First-principles data

HSE06 on r2SCAN geometries predicts that an In atom (with a share of the trapped electrons; neighbours O at 2.13, 2.14, 2.37 and 2.54 Å; nearest metal In at 2.88 Å; 3.0 Å from the defect) at interstitial H (charge -1; as a hydroxyl; nearest metals Zn at 2.4 Å, Zn at 2.6 Å, Ga at 2.7 Å, In at 2.7 Å and In at 3.0 Å) in In-Ga-Zn oxide (amorphous, 3:2:1 metal atomic ratio) (remark: such values missed their lab check, which had only other elements; a learned potential made the glass; metals trap two of the electrons, and in HSE06 such forms are almost never as stable as charge +1; includes a lasting rearrangement of the glass) has a quadrupole coupling C_Q of ¹¹⁵In of 475 MHz and a field-gradient asymmetry η of 0.62. r2SCAN with semicore states gives an In atom (bonded to 6 O at 2.12 to 2.36 Å) in In-Ga-Zn oxide (amorphous, 1:1:2 metal atomic ratio) (quenched, defect-free, sample ID 8) (remark: such values missed their lab check, which had only other elements; a learned potential made the glass; the sign means little, as η is near 1) a quadrupole coupling C_Q of ¹¹⁵In of -166 MHz. HSE06 on r2SCAN geometries gives an In atom (bonded to 6 O; 3.60 Å from the defect) at an O vacancy (charge 0; the missing O was bonded to 2 Ga and 1 Zn; nearest metals Ga at 1.5 Å, Ga at 1.7 Å, Zn at 2.1 Å, Ga at 3.2 Å and In at 3.5 Å) in In-Ga-Zn oxide (amorphous, 10:1:1 metal atomic ratio) (remark: such values missed their lab check, which had only other elements; a learned potential made the glass; it may ionize in a larger cell; the sign means little, as η is near 1) a quadrupole coupling C_Q of ¹¹⁵In of -183 MHz. LAK on r2SCAN geometries predicts that an In atom (neighbours O at 2.05, 2.11, 2.11, 2.11 and 2.25 Å; nearest metal Ga at 2.97 Å; 2.6 Å from the defect) at interstitial H (charge +1; as a hydroxyl; nearest metals Ga at 2.5 Å, In at 2.6 Å, Ga at 2.6 Å, In at 2.6 Å and Ga at 2.7 Å) in amorphous indium-gallium oxide (1:5 In:Ga) (remark: such values missed their lab check, which had only other elements; a learned potential made the glass) has a quadrupole coupling C_Q of ¹¹⁵In of 188 MHz and a field-gradient asymmetry η of 0.70. HSE06 on r2SCAN geometries predicts that an In atom (bonded to 5 O; 3.76 Å from the defect) at interstitial H (charge -1; as a hydroxyl; nearest metals Zn at 2.5 Å, In at 2.8 Å, Zn at 2.9 Å, Zn at 3.1 Å and In at 3.1 Å) in amorphous indium-zinc oxide (1:2 In:Zn) (remark: such values missed their lab check, which had only other elements; a learned potential made the glass; it may ionize in a larger cell; metals trap two of the electrons, and in HSE06 such forms are almost never as stable as charge +1) has a quadrupole coupling C_Q of ¹¹⁵In of -170 MHz. r2SCAN meta-GGA predicts that an In atom (bonded to 6 O; 3.95 Å from the defect) at an O vacancy with one H 3.1 Å away (charge -1; as H on metal; the missing O was bonded to 3 Ga; the metals nearest to the vacant site are Ga at 1.6 Å, Ga at 2.3 Å, Ga at 2.6 Å, Ga at 3.0 Å and Zn at 3.2 Å) in amorphous In-Ga-Zn oxide (In:Ga:Zn = 1:4:1) (remark: such values missed their lab check, which had only other elements; a learned potential made the glass; it may ionize in a larger cell; metals trap two of the electrons, and in HSE06 such forms are almost never as stable as charge +1; includes a lasting rearrangement of the glass) has a quadrupole coupling C_Q of ¹¹⁵In of 329 MHz and a field-gradient asymmetry η of 0.67. HSE06 on r2SCAN geometries gives an In atom (bonded to 5 O; 3.28 Å from the defect) at two interstitial H from a split H2 (charge 0; as one H on metal and a hydroxyl; the metals nearest to either H are In at 1.7 Å, In at 2.7 Å, In at 2.8 Å, In at 2.9 Å and In at 3.2 Å) in In₂O₃ (amorphous) (remark: such values missed their lab check, which had only other elements; a learned potential made the glass; includes a lasting rearrangement of the glass) a quadrupole coupling C_Q of ¹¹⁵In of 151 MHz. LAK on r2SCAN geometries predicts that an In atom (bonded to 6 O; 3.83 Å from the defect) at an O vacancy with one H 2.8 Å away (charge -1; as H on metal; the missing O was bonded to 2 In and 2 Ga; the metals nearest to the vacant site are In at 1.8 Å, Ga at 1.9 Å, In at 2.2 Å, Ga at 2.5 Å and Ga at 3.6 Å) in amorphous indium-gallium oxide (2:1 In:Ga) (remark: such values missed their lab check, which had only other elements; a learned potential made the glass; metals trap two of the electrons, and in HSE06 such forms are almost never as stable as charge +1; includes a lasting rearrangement of the glass) has a quadrupole coupling C_Q of ¹¹⁵In of -235 MHz. r2SCAN meta-GGA gives an In atom (bonded to 6 O; 2.75 Å from the defect) (the higher in coupling of 2 such) at interstitial H (charge -1; as a hydroxyl; nearest metals In at 2.4 Å, In at 2.7 Å, In at 2.7 Å, In at 2.8 Å and Zn at 2.8 Å) in amorphous indium-zinc oxide (2:1 In:Zn) (remark: such values missed their lab check, which had only other elements; a learned potential made the glass; the structure isn't a minimum in HSE06; it may ionize in a larger cell; metals trap two of the electrons, and in HSE06 such forms are almost never as stable as charge +1) a quadrupole coupling C_Q of ¹¹⁵In of -166 MHz and a field-gradient asymmetry η of 0.45. HSE06 on r2SCAN geometries predicts that an In atom (bonded to 5 O; 2.69 Å from the defect) at two interstitial H from a split H2 (charge 0; as one H on metal and a hydroxyl; the metals nearest to either H are In at 1.8 Å, Ga at 2.3 Å, In at 2.7 Å, In at 2.7 Å and In at 2.8 Å) in amorphous indium-gallium oxide (1:1 In:Ga) (remark: such values missed their lab check, which had only other elements; a learned potential made the glass) has a quadrupole coupling C_Q of ¹¹⁵In of 282 MHz. HSE06 on r2SCAN geometries predicts that an In atom (bonded to 6 O; 3.71 Å from the defect) at an O vacancy (charge +2; the missing O was bonded to 2 Ga and 2 Zn; nearest metals Ga at 1.9 Å, Zn at 2.4 Å, Ga at 2.4 Å, Zn at 2.5 Å and Zn at 3.6 Å) in In-Ga-Zn oxide (amorphous, 2:1:3 metal atomic ratio) (remark: such values missed their lab check, which had only other elements; a learned potential made the glass; includes a lasting rearrangement of the glass) has a quadrupole coupling C_Q of ¹¹⁵In of -198 MHz. r2SCAN meta-GGA predicts that an In atom (bonded to 6 O; 3.71 Å from the defect) at interstitial H (charge +1; as a hydroxyl; nearest metals Zn at 2.4 Å, Zn at 2.4 Å, Zn at 2.5 Å, Ga at 2.6 Å and Zn at 2.6 Å) in In-Ga-Zn oxide (amorphous, 1:3:6 metal atomic ratio) (remark: such values missed their lab check, which had only other elements; a learned potential made the glass) has a quadrupole coupling C_Q of ¹¹⁵In of -292 MHz and a field-gradient asymmetry η of 0.39. HSE06 on r2SCAN geometries predicts that an In atom (with a share of the trapped electrons; neighbours O at 2.10, 2.10, 2.29, 2.42 and 2.51 Å; nearest metal In at 2.88 Å; 3.04 Å from the defect) at interstitial H (charge -1; as a hydroxyl; nearest metals Ga at 2.5 Å, In at 2.6 Å, In at 2.7 Å, In at 3.0 Å and In at 3.2 Å) in amorphous In-Ga-Zn oxide (In:Ga:Zn = 2:3:1) (remark: such values missed their lab check, which had only other elements; a learned potential made the glass; it may ionize in a larger cell; metals trap two of the electrons, and in HSE06 such forms are almost never as stable as charge +1; the sign means little, as η is near 1) has a quadrupole coupling C_Q of ¹¹⁵In of 269 MHz and a field-gradient asymmetry η of 0.88. HSE06 on r2SCAN geometries gives an In atom (bonded to 6 O; 2.82 Å from the defect) at interstitial H (charge -1; as H on metal; nearest metals Ga at 1.6 Å, Ga at 2.2 Å, Ga at 2.6 Å, In at 2.8 Å and Ga at 3.1 Å) in amorphous indium-gallium oxide (1:2 In:Ga) (remark: such values missed their lab check, which had only other elements; a learned potential made the glass; usually not the lowest form at this charge) a quadrupole coupling C_Q of ¹¹⁵In of 141 MHz. LAK on r2SCAN geometries gives an In atom (bonded to 5 O; to 4 O without the defect; 2.76 Å from the defect) at interstitial H (charge -1; as a hydroxyl; nearest metals Zn at 2.3 Å, Zn at 2.5 Å, In at 2.8 Å, Zn at 3.3 Å and In at 3.3 Å) in amorphous In-Zn oxide (In:Zn = 1:1) (remark: such values missed their lab check, which had only other elements; a learned potential made the glass; it may ionize in a larger cell; metals trap two of the electrons, and in HSE06 such forms are almost never as stable as charge +1) a quadrupole coupling C_Q of ¹¹⁵In of 218 MHz. r2SCAN with semicore states predicts that an In atom (bonded to 6 O at 2.14 to 2.26 Å) in In-Ga-Zn oxide (amorphous, 3:1:1 metal atomic ratio) (quenched, defect-free, sample ID 6) (remark: such values missed their lab check, which had only other elements; a learned potential made the glass; the sign means little, as η is near 1) has a quadrupole coupling C_Q of ¹¹⁵In of -210 MHz. r2SCAN meta-GGA predicts that an In atom (bonded to 6 O; 2.65 Å from the defect) at interstitial H (charge -1; as H on metal; nearest metals In at 1.9 Å, In at 2.0 Å, In at 2.7 Å, In at 2.9 Å and In at 3.5 Å) in amorphous In-Ga-Zn oxide (In:Ga:Zn = 4:1:1) (remark: such values missed their lab check, which had only other elements; a learned potential made the glass; usually not the lowest form at this charge) has a quadrupole coupling C_Q of ¹¹⁵In of 92 MHz and a field-gradient asymmetry η of 0.62. LAK on r2SCAN geometries gives an In atom (bonded to 6 O; 3.77 Å from the defect) at an O vacancy (charge 0; the missing O was bonded to 3 In; nearest metals In at 1.8 Å, In at 1.9 Å, In at 2.4 Å, Zn at 3.0 Å and In at 3.8 Å) in amorphous indium-zinc oxide (5:1 In:Zn) (remark: such values missed their lab check, which had only other elements; a learned potential made the glass; the sign means little, as η is near 1) a quadrupole coupling C_Q of ¹¹⁵In of 119 MHz. LAK on r2SCAN geometries predicts that an In atom (bonded to 5 O; 3.80 Å from the defect) at interstitial H (charge +1; as a hydroxyl; nearest metals In at 2.5 Å, In at 2.7 Å, In at 2.9 Å, In at 3.0 Å and In at 3.1 Å) in amorphous indium-gallium oxide (3:1 In:Ga) (remark: such values missed their lab check, which had only other elements; a learned potential made the glass) has a quadrupole coupling C_Q of ¹¹⁵In of -247 MHz. r2SCAN with semicore states predicts that an In atom (bonded to 5 O at 2.05 to 2.26 Å) in amorphous In-Ga-Zn oxide (In:Ga:Zn = 1:1:4) (defect-free, quenched sample 5) (remark: such values missed their lab check, which had only other elements; a learned potential made the glass; the sign means little, as η is near 1) has a quadrupole coupling C_Q of ¹¹⁵In of -155 MHz. LAK on r2SCAN geometries predicts that an In atom (bonded to 6 O; 3.60 Å from the defect) at an O vacancy (charge +2; the missing O was bonded to 1 In and 2 Ga; nearest metals Ga at 1.7 Å, Ga at 2.2 Å, In at 2.3 Å, Zn at 3.1 Å and In at 3.3 Å) in In-Ga-Zn oxide (amorphous, 2:1:1 metal atomic ratio) (remark: such values missed their lab check, which had only other elements; a learned potential made the glass; includes a lasting rearrangement of the glass) has a quadrupole coupling C_Q of ¹¹⁵In of -169 MHz. r2SCAN meta-GGA predicts that an In atom (bonded to 6 O; 2.76 Å from the defect) at interstitial H (charge -1; as a hydroxyl; nearest metals In at 2.6 Å, Zn at 2.6 Å, Zn at 2.6 Å, In at 2.7 Å and In at 2.8 Å) in In-Ga-Zn oxide (amorphous, 2:1:2 metal atomic ratio) (remark: such values missed their lab check, which had only other elements; a learned potential made the glass; it may ionize in a larger cell; metals trap two of the electrons, and in HSE06 such forms are almost never as stable as charge +1) has a quadrupole coupling C_Q of ¹¹⁵In of 201 MHz and a field-gradient asymmetry η of 0.16. HSE06 on r2SCAN geometries gives an In atom (bonded to 6 O; 2.21 Å from the defect) at an O vacancy with one H 4.0 Å away (charge +1; as H on metal; the missing O was bonded to 1 In and 2 Zn; the metals nearest to the vacant site are Zn at 1.8 Å, In at 2.2 Å, Zn at 2.3 Å, In at 2.8 Å and Ga at 3.1 Å) in melt-quenched amorphous InGaZnO₄ (quench rate 270 K/ps) (remark: such values missed their lab check, which had only other elements; a learned potential made the glass; includes a lasting rearrangement of the glass; the sign means little, as η is near 1) a quadrupole coupling C_Q of ¹¹⁵In of -222 MHz. HSE06 on r2SCAN geometries gives an In atom (bonded to 5 O; 4.00 Å from the defect) at an O vacancy (charge +2; the missing O was bonded to 2 In, 1 Ga and 1 Zn; nearest metals In at 2.1 Å, Zn at 2.3 Å, Ga at 2.5 Å, In at 2.7 Å and In at 3.4 Å) in In-Ga-Zn oxide (amorphous, 4:2:3 metal atomic ratio) (remark: such values missed their lab check, which had only other elements; a learned potential made the glass; the sign means little, as η is near 1) a quadrupole coupling C_Q of ¹¹⁵In of -161 MHz. HSE06 on r2SCAN geometries predicts that an In atom (with a share of the trapped electrons; neighbours O at 2.10, 2.14 and 2.22 Å; nearest metal In at 2.98 Å; 3.08 Å from the defect) at interstitial H (charge -1; as a hydroxyl; nearest metals In at 2.6 Å, In at 2.6 Å, In at 2.6 Å, Ga at 2.7 Å and Zn at 2.9 Å) in In-Ga-Zn oxide (amorphous, 5:1:6 metal atomic ratio) (remark: such values missed their lab check, which had only other elements; a learned potential made the glass; it may ionize in a larger cell; metals trap two of the electrons, and in HSE06 such forms are almost never as stable as charge +1; includes a lasting rearrangement of the glass; the sign means little, as η is near 1) has a quadrupole coupling C_Q of ¹¹⁵In of 241 MHz and a field-gradient asymmetry η of 0.87. LAK on r2SCAN geometries gives an In atom (neighbours O at 2.05, 2.13, 2.15, 2.17 and 2.38 Å; nearest metal Zn at 2.79 Å; 3.98 Å from the defect) at interstitial H (charge +1; as a hydroxyl; nearest metals Zn at 2.4 Å, Zn at 2.5 Å, Zn at 2.5 Å, In at 2.6 Å and In at 2.7 Å) in In-Ga-Zn oxide (amorphous, 5:1:3 metal atomic ratio) (remark: such values missed their lab check, which had only other elements; a learned potential made the glass; the structure isn't a minimum in HSE06; includes a lasting rearrangement of the glass) a quadrupole coupling C_Q of ¹¹⁵In of -258 MHz and a field-gradient asymmetry η of 0.71. LAK on r2SCAN geometries predicts that an In atom (bonded to 5 O; 3.24 Å from the defect) at interstitial H (charge -1; as H on metal; nearest metals In at 1.7 Å, Ga at 2.5 Å, Ga at 3.1 Å, Ga at 3.1 Å and In at 3.2 Å) in amorphous In-Ga-Zn oxide (In:Ga:Zn = 1:2:1) (remark: such values missed their lab check, which had only other elements; a learned potential made the glass; usually not the lowest form at this charge) has a quadrupole coupling C_Q of ¹¹⁵In of -153 MHz.